r2SCAN meta-GGA run on ScAlN2 [I41/amd], +1.5% biaxial strain in the (001) plane finished: strain perpendicular to the (001) plane = -0.882 %